Simulation summary

With PBE0-D3(BJ)//ωB97X-D3(BJ), we obtain for the gas-phase dissociative electron attachment e⁻ + dmbd → CH3C(CH2)C(CH)CH3⁻ + H (parent molecule: 2,3-dimethyl-1,3-butadiene) (remark: not checked against measurements) a thermochemical reaction threshold ΔE(0 K) of 3.70 eV.
With B2GP-PLYP-D3(BJ)//ωB97X-D3(BJ), we obtain for the gas-phase ion-pair formation e⁻ + Rh(EtCp)(CO) → Rh(CO)⁺ + EtCp⁻ + e⁻ (remark: not checked against measurements; a ground state's spin is unsure) a thermochemical reaction threshold ΔE(0 K) of 9.51 eV.
With ωB97M-V//ωB97X-D3(BJ), we obtain for the gas-phase dissociative ionization e⁻ + InMe2(NC4H8) → InMe2 + NC4H8⁺ (rearranged) + 2 e⁻ (ligand: pyrrolidino) (remark: not checked against measurements) a thermochemical reaction threshold ΔE(0 K) of 7.84 eV.
With ωB97M-V//ωB97X-D3(BJ), we obtain for the gas-phase ion-pair formation e⁻ + AlCpCl → AlCl⁺ + Cp⁻ + e⁻ (remark: not checked against measurements) a thermochemical reaction threshold ΔE(0 K) of 8.96 eV.
With PBE0-D3(BJ)//ωB97X-D3(BJ), we obtain for ion-pair production in the gas phase (e + GaCl(NH₃) → Ga(NH₃)⁺ + Cl⁻ + e) (remark: not checked against measurements) a thermochemical reaction threshold ΔE(0 K) of 6.24 eV.
Calculations on the gas-phase ion-pair formation e⁻ + AlMe3(py) → AlMe2(py)⁺ + CH3⁻ + e⁻ (py: pyridine) with r2SCAN-D4//ωB97X-D3(BJ) (remark: not checked against measurements) yield a thermochemical reaction threshold ΔE(0 K) of 8.02 eV.
With r2SCAN-D4//ωB97X-D3(BJ), we obtain for the gas-phase dissociative electron attachment e⁻ + MoO2Me → Mo(O)Me + O⁻ (remark: not checked against measurements) a thermochemical reaction threshold ΔE(0 K) of 5.27 eV.
Calculations on the gas-phase ion-pair formation e⁻ + InMe(NHtBu) → In(NHtBu)⁺ + CH3⁻ + e⁻ with B2GP-PLYP-D3(BJ)//ωB97X-D3(BJ) (remark: not checked against measurements) yield a thermochemical reaction threshold ΔE(0 K) of 7.88 eV.
Calculations on dissociative electron ionisation of an isolated MoClBr₄ molecule giving neutral MoBr₄, Cl⁺ and 2 outgoing electrons with r2SCAN-D4//ωB97X-D3(BJ) (remark: not checked against measurements) yield a thermochemical reaction threshold ΔE(0 K) of 15.03 eV.
Calculations on the gas-phase dissociative electron attachment e⁻ + Ti(CF3)(OMe)3 → Ti(CF3)(OMe)2 + OCH3⁻ with ωB97M-V//ωB97X-D3(BJ) (remark: not checked against measurements) yield a thermochemical reaction threshold ΔE(0 K) of 2.49 eV.
Calculations on the gas-phase electron–ZnI₂ collision process yielding the ZnI⁺ fragment ion, a neutral I atom and 2 free electrons with ωB97M-V//ωB97X-D3(BJ) (remark: not checked against measurements) yield a thermochemical reaction threshold ΔE(0 K) of 11.41 eV.
With PBE0-D3(BJ)//ωB97X-D3(BJ), we obtain for the gas-phase dissociative ionization e⁻ + AlCl(NMe3) → AlCl + NMe3⁺ + 2 e⁻ (remark: not checked against measurements) a thermochemical reaction threshold ΔE(0 K) of 8.22 eV.
Calculations on dissociative electron attachment to gas-phase NbF₄ yielding NbF₃⁻ + F with r2SCAN-D4//ωB97X-D3(BJ) (remark: not checked against measurements; a ground state's spin is unsure) yield a thermochemical reaction threshold ΔE(0 K) of 4.92 eV.
With r2SCAN-D4//ωB97X-D3(BJ), we obtain for the gas-phase ion-pair formation e⁻ + CMe4 → tBu⁺ + CH3⁻ + e⁻ (parent molecule: neopentane) (remark: not checked against measurements) a thermochemical reaction threshold ΔE(0 K) of 10.12 eV.
Calculations on gas-phase dissociative attachment (e + AsCl₂(SH) → SH + AsCl₂⁻) with ωB97M-V//ωB97X-D3(BJ) (remark: not checked against measurements; a ground state's spin is unsure) yield a thermochemical reaction threshold ΔE(0 K) of 0.70 eV.
With ωB97M-V//ωB97X-D3(BJ), we obtain for dissociative electron ionisation of an isolated AuI molecule (products: Au, I⁺, 2 e⁻) (remark: not checked against measurements; includes a large, rough spin-orbit shift) a thermochemical reaction threshold ΔE(0 K) of 12.57 eV.
With PBE0-D3(BJ)//ωB97X-D3(BJ), we obtain for the gas-phase ion-pair formation e⁻ + Ru(MeCp)2 → Ru(MeCp)⁺ + MeCp⁻ + e⁻ (remark: not checked against measurements) a thermochemical reaction threshold ΔE(0 K) of 9.82 eV.
With PBE0-D3(BJ)//ωB97X-D3(BJ), we obtain for the gas-phase dissociative electron attachment e⁻ + TeMe(SiH3) → TeMe⁻ + SiH3 (remark: not checked against measurements) a thermochemical reaction threshold ΔE(0 K) of 0.98 eV.
With B2GP-PLYP-D3(BJ)//ωB97X-D3(BJ), we obtain for dissociative electron ionisation of an isolated TaH₂Cl₃ molecule giving neutral TaHCl₃, H⁺ and 2 outgoing electrons (remark: not checked against measurements) a thermochemical reaction threshold ΔE(0 K) of 16.11 eV.
Calculations on the gas-phase dissociative electron attachment e⁻ + HfEtCl2 → HfEtCl⁻ + Cl with PBE0-D3(BJ)//ωB97X-D3(BJ) (remark: not checked against measurements) yield a thermochemical reaction threshold ΔE(0 K) of 4.49 eV.
Calculations on the gas-phase dissociative ionization e⁻ + Mg(allyl)2 → Mg(allyl)⁺ + allyl + 2 e⁻ with CCSD(T)//ωB97X-D3(BJ) (remark: not checked against measurements) yield a thermochemical reaction threshold ΔE(0 K) of 8.87 eV.
With B2GP-PLYP-D3(BJ)//ωB97X-D3(BJ), we obtain for the gas-phase DEA reaction SF₄ + e⁻ → SF₃ + F⁻ (remark: not checked against measurements) a thermochemical reaction threshold ΔE(0 K) of 0.55 eV.
Calculations on the gas-phase dissociative electron attachment e⁻ + Rh(allyl)(CO) → Rh(allyl)⁻ + CO with PBE0-D3(BJ)//ωB97X-D3(BJ) (remark: not checked against measurements) yield a thermochemical reaction threshold ΔE(0 K) of 1.84 eV.
With PBE0-D3(BJ)//ωB97X-D3(BJ), we obtain for the gas-phase dissociative electron attachment e⁻ + C5Me5H → C10H15 (SMILES [CH2]C1=C(C)C(C)C(C)=C1C) + H⁻ (parent molecule: pentamethylcyclopentadiene) (remark: not checked against measurements) a thermochemical reaction threshold ΔE(0 K) of 2.86 eV.
Calculations on the gas-phase dissociative electron attachment e⁻ + InH2(OiPr) → InH(OiPr)⁻ + H with PBE0-D3(BJ)//ωB97X-D3(BJ) (remark: not checked against measurements) yield a thermochemical reaction threshold ΔE(0 K) of 1.00 eV.
With r2SCAN-D4//ωB97X-D3(BJ), we obtain for the gas-phase electron–WSCl collision process yielding the WS⁺ fragment ion, a neutral Cl atom and 2 free electrons (remark: not checked against measurements) a thermochemical reaction threshold ΔE(0 K) of 12.32 eV.
Calculations on gas-phase dissociative attachment (e + Rh(SiH₃)(CO)₂ → CO + Rh(SiH₃)(CO)⁻) with ωB97M-V//ωB97X-D3(BJ) (remark: not checked against measurements) yield a thermochemical reaction threshold ΔE(0 K) of -0.01 eV.
Calculations on the gas-phase dissociative electron attachment e⁻ + SeMe(vinyl) → Se(vinyl) + CH3⁻ with CCSD(T)//ωB97X-D3(BJ) (remark: not checked against measurements) yield a thermochemical reaction threshold ΔE(0 K) of 2.55 eV.
Calculations on the gas-phase ion-pair formation e⁻ + MoO2Cl2(SMe2) → MoO2Cl(SMe2)⁺ + Cl⁻ + e⁻ with B2GP-PLYP-D3(BJ)//ωB97X-D3(BJ) (remark: not checked against measurements) yield a thermochemical reaction threshold ΔE(0 K) of 7.04 eV.
With CCSD(T)//ωB97X-D3(BJ), we obtain for dissociative electron ionisation of an isolated BCl₂Br molecule giving neutral BClBr, Cl⁺ and 2 outgoing electrons (remark: not checked against measurements) a thermochemical reaction threshold ΔE(0 K) of 17.91 eV.
With r2SCAN-D4//ωB97X-D3(BJ), we obtain for the neutral H loss channel in DEA to gaseous BH(OH₂) leaving B(OH₂)⁻ as a loosely bound complex (remark: not checked against measurements; a structure keeps a stray imaginary mode; the neutral has a lower form) a thermochemical reaction threshold ΔE(0 K) of -2.17 eV.
Calculations on the gas-phase negative-ion formation process LaF + e⁻ → F⁻ + La with CCSD(T)//ωB97X-D3(BJ) (remark: not checked against measurements; includes a large, rough spin-orbit shift; spin-contaminated; an atom's spin-orbit lowering may be too small) yield a thermochemical reaction threshold ΔE(0 K) of 3.27 eV.